r2SCAN+rVV10 predicts that the reaction O-H* + Al(OMe)3 → O-Al(OMe)2* + MeOH (first ligand exchange) on hydroxylated α-Al2O3(0001) with 15.3 bridging OH per nm² (simulation box cross-sectional area: 1.37 nm2) has a zero-point correction to the activation barrier (from the adsorbed state) of -0.12 eV, a zero-point correction to the transition-state energy (relative to the separated reactants) of -0.09 eV, a zero-point correction to the adsorption energy before reaction of 0.03 eV and a zero-point correction to the reaction energy (from the separated reactants to the separated products) of -0.02 eV. r2SCAN+rVV10 gives the etch step (*O)3SiF + COF2(g) → (*O)2SiF2 + *OCOF (COF2 breaking the Si-O back bond) on amorphous SiO2 with 4.1 F per nm² (at the Si that starts bonded to F at 1.56, O at 1.61, O at 1.62 and O at 1.64 Å, whose 1.64 Å bond breaks, 1.45 nm² cell) (remark: one patch of a glass that a learned potential made; one site of one small amorphous model; the surface is metastable, as it has a lower form) a zero-point correction to the activation barrier (from the adsorbed state) of -0.03 eV, a zero-point correction to the transition-state energy (relative to the separated reactants) of 0.00 eV, a zero-point correction to the adsorption energy before reaction of 0.03 eV and a zero-point correction to the reaction energy (from the separated reactants to the product) of 0.03 eV. r2SCAN+rVV10 predicts that the etch step (*Si)(*SiH)Si(OH)2 + H2O(g) → (*SiH)Si(OH)3 + *SiH (H2O breaking the Si-Si back bond; once the site has reacted with 1 H2O) on H-Si(110) surface with each top Si atom singly terminated (simulation box with 1.25 nm² in-plane area) has a zero-point correction to the activation barrier (from the adsorbed state) of -0.03 eV, a zero-point correction to the transition-state energy (relative to the separated reactants) of 0.07 eV, a zero-point correction to the adsorption energy before reaction of 0.1 eV and a zero-point correction to the reaction energy (from the separated reactants to the product) of -0.02 eV. r2SCAN+rVV10 gives the ligand transfer O* + MoF6 → O-MoF5* + F*, which hands F to a top Mg atom (originally bonded to 5 O) on bare MgO(100) (1.41 nm² cell) a zero-point correction to the activation barrier (from the adsorbed state) of -0.06 eV, a zero-point correction to the transition-state energy (relative to the separated reactants) of 0.00 eV and a zero-point correction to the adsorption energy before reaction of 0.06 eV. r2SCAN+rVV10 gives the etch step CH3F(g) → CH3 (on 1 O) + F (on 1 Ti), with the surface's Ti-O parted (CH3F breaking its C-F bond) on bare anatase TiO2(001) (1.28 nm² cell) (remark: the saddle covers only a later part of the step; the surface is metastable, as it has a lower form) a zero-point correction to the activation barrier (from the adsorbed state) of -0.07 eV and a zero-point correction to the transition-state energy (relative to the separated reactants) of 0.00 eV. r2SCAN+rVV10 gives the ligand transfer F* + AlCl2(CH3) → Cl* + AlFCl(CH3), which hands Cl to a top Sn atom (originally bonded to 5 O and 1 F) on surface-fluorinated rutile-type SnO2(110) with an areal F density of 9.3 nm⁻² (periodic surface cell, 1.29 nm² in area) (remark: sensitive to the slab's thickness) a zero-point correction to the activation barrier (from the adsorbed state) of -0.01 eV, a zero-point correction to the transition-state energy (relative to the separated reactants) of 0.03 eV and a zero-point correction to the adsorption energy before reaction of 0.04 eV. r2SCAN+rVV10 gives the reaction Ga(C2H5)3(g) + NH2* → NH(Ga(C2H5)2)* + C2H6(g) (exchange with a surface group; the two bonds swap partners) at a surface Al atom on otherwise bare AlN(10-10) (H bonded to a neighbouring N, A = 1.23 nm² per cell) (remark: crowded by its periodic images) a zero-point correction to the activation barrier (from the adsorbed state) of -0.14 eV and a zero-point correction to the transition-state energy (relative to the separated reactants) of -0.07 eV. r2SCAN+rVV10 predicts that the reaction InCH3(g) + NH2* → NH(InH(CH3))* (insertion in a surface bond) at a surface In atom on otherwise H-covered InN(0001) (H on three top atoms in four, a neighbouring In bears H, 1.30 nm² cell) (remark: the surface rearranged as it relaxed) has a zero-point correction to the activation barrier (from the adsorbed state) of -0.20 eV, a zero-point correction to the transition-state energy (relative to the separated reactants) of -0.12 eV, a zero-point correction to the adsorption energy before reaction of 0.08 eV and a zero-point correction to the reaction energy (from the separated reactants to the product) of -0.08 eV. r2SCAN+rVV10 predicts that the reaction Ta-N-H* + TaCl5 → Ta-N-TaCl4* + HCl (next cycle's ligand exchange; following N-H* + TaCl5 → N-TaCl4* + HCl and then N-TaCl4* + NH3 → N-TaCl3(NH2)* + HCl and then N-TaCl3(NH2)* + NH3 → N-TaCl2(NH2)2* + HCl and then N-TaCl2(NH2)2* + NH3 → N-TaCl(NH2)3* + HCl and then N-TaCl(NH2)3* + NH3 → N-Ta(NH2)4* + HCl; the grafted Ta is bonded to one NH of the surface) on β-Si3N4(0001) with NH2 at 6.0 × 10¹⁴ cm⁻² and NH at 6.0 × 10¹⁴ cm⁻² (simulation box cross-sectional area: 1.50 nm2) (remark: the saddle may be that of another motion) has a zero-point correction to the activation barrier (from the adsorbed state) of -0.13 eV and a zero-point correction to the transition-state energy (relative to the separated reactants) of -0.12 eV. r2SCAN+rVV10 gives the reaction O-TiCl3* + H2O → O-TiCl2(OH)* + HCl (co-reactant's ligand exchange; following O-H* + TiCl4 → O-TiCl3* + HCl; the grafted Ti is bonded to two O and one OH of the surface) on amorphous Ta2O5 with 4.7 OH per nm² (1.27 nm² cell) (remark: one patch of a glass that a learned potential made) a zero-point correction to the activation barrier (from the adsorbed state) of -0.03 eV, a zero-point correction to the transition-state energy (relative to the separated reactants) of 0.08 eV, a zero-point correction to the adsorption energy before reaction of 0.11 eV and a zero-point correction to the reaction energy (from the separated reactants to the separated products) of -0.06 eV. r2SCAN+rVV10 gives the etch step NF3(g) → 2 F (each on 1 Hf) + NF (on 1 O), with the surface's Hf-O parted (NF3 breaking its N-F bond) on pristine amorphous HfO2 surface (periodic surface cell, 1.19 nm² in area) (remark: one patch of a glass that a learned potential made) a zero-point correction to the activation barrier (from the adsorbed state) of -0.04 eV, a zero-point correction to the transition-state energy (relative to the separated reactants) of 0.00 eV, a zero-point correction to the adsorption energy before reaction of 0.04 eV and a zero-point correction to the reaction energy (from the separated reactants to the product) of 0.01 eV. r2SCAN+rVV10 predicts that the reaction O-SnBr3* + H2O → O-SnBr2(OH)* + HBr (co-reactant's ligand exchange; following O-H* + SnBr4 → O-SnBr3* + HBr; the grafted Sn is bonded to one O and one OH of the surface) on wurtzite ZnO(0001) with a bridging hydroxyl coverage of 5.6 OH/nm² (slab model with a 1.08 nm² lateral cell) (remark: other bonds change too; the polar slab has an unscreened field; the reference surface relaxed to a lower form; the saddle covers only part of the step; the saddle may be that of another motion) has a zero-point correction to the activation barrier (from the adsorbed state) of -0.08 eV and a zero-point correction to the transition-state energy (relative to the separated reactants) of 0.06 eV. r2SCAN+rVV10 predicts that the reaction PH2* + H* → PH* + H2(g) (elimination from an adsorbed fragment; the group's H leaves with the other site's H) at the two atoms of one dimer (Ge-PH2 and Ge-H) on otherwise H-covered Ge(001)-2×1 (2.56 nm² cell) has a zero-point correction to the activation barrier of -0.12 eV. r2SCAN+rVV10 predicts that the etch step *GaF + *N + HF(g) + HF(g) → *GaF-F + *N-H + HF(g) (HF splitting its H-F bond over GaF and N, with a second HF as the proton's relay) on GaN(10-10) with all outermost Ga and N atoms singly capped by F and H respectively (simulation box with 0.99 nm² in-plane area) (remark: the molecule first splits at other atoms; the saddle covers only a later part of the step) has a zero-point correction to the activation barrier (from the adsorbed state) of 0.01 eV and a zero-point correction to the transition-state energy (relative to the separated reactants) of 0.17 eV. r2SCAN+rVV10 predicts that the etch step (*C)SiH3 + *Si-H → *C-*Si + SiH4(g), where the two that stay were already bonded before the step (SiH4 leaving, with a neighbour's H; once the site has reacted with 2 H2) on 4H-SiC(0001), with one H on each top Si atom (0.98 nm² cell) (remark: on the hexagonally stacked one of this polytype's two terraces) has a zero-point correction to the activation barrier of -0.07 eV. r2SCAN+rVV10 predicts that the etch step (*C)3CH + HCl(g) → (*C)3CCl + H2(g) (HCl replacing H) on H-terminated diamond(111) with a single H on every uppermost C atom (simulation box with 0.88 nm² in-plane area) (remark: the saddle may be that of another motion) has a zero-point correction to the activation barrier (from the adsorbed state) of -0.18 eV and a zero-point correction to the transition-state energy (relative to the separated reactants) of -0.18 eV. r2SCAN+rVV10 gives the etch step CH3Cl(g) → CH3 (on 1 S) + Cl (on 1 Zn) (CH3Cl breaking its C-Cl bond) on bare zinc-blende ZnS(110) (periodic surface cell, 1.22 nm² in area) a zero-point correction to the activation barrier (from the adsorbed state) of -0.02 eV, a zero-point correction to the transition-state energy (relative to the separated reactants) of 0.01 eV, a zero-point correction to the adsorption energy before reaction of 0.04 eV and a zero-point correction to the reaction energy (from the separated reactants to the product) of 0.03 eV. r2SCAN+rVV10 predicts that the etch step (*Si)2Si(OH)2 + H2O(g) + H2O(g) → (*Si)Si(OH)3 + *SiH + H2O(g) (H2O breaking the Si-Si back bond, with a second H2O as the proton's relay; once the site has reacted with 1 H2O) on Si0.5Ge0.5(100)-(2×1):H (one H per dimer atom) (Si site with initial bond lengths Si–O 1.64 and 1.65 Å, Si–Si 2.36 and 2.36 Å, cleavage of the 2.36 Å bond, 1.22 nm² surface cell) (remark: one random arrangement of the alloy) has a zero-point correction to the activation barrier (from the adsorbed state) of -0.03 eV, a zero-point correction to the transition-state energy (relative to the separated reactants) of 0.18 eV, a zero-point correction to the co-adsorption energy of both molecules before reaction of 0.21 eV and a zero-point correction to the reaction energy (from the separated reactants to the separated products) of 0.03 eV. r2SCAN+rVV10 predicts that the etch step CH3F(g) → CH3 (on 1 O) + F (on 2 Zr) (CH3F breaking its C-F bond) on clean (001) face of ZrO2 in the monoclinic phase (simulation box with 1.07 nm² in-plane area) (remark: the surface is metastable, as it has a lower form) has a zero-point correction to the activation barrier (from the adsorbed state) of -0.08 eV, a zero-point correction to the transition-state energy (relative to the separated reactants) of -0.03 eV, a zero-point correction to the adsorption energy before reaction of 0.05 eV and a zero-point correction to the reaction energy (from the separated reactants to the product) of 0.04 eV. r2SCAN+rVV10 gives the reaction WCl5 → WCl4* + Cl* (dissociative adsorption) on bare TiN(100) (1.16 nm² cell) (remark: its electronic state is in doubt) a zero-point correction to the activation barrier (from the adsorbed state) of -0.01 eV, a zero-point correction to the transition-state energy (relative to the separated reactants) of 0.03 eV and a zero-point correction to the adsorption energy before reaction of 0.04 eV.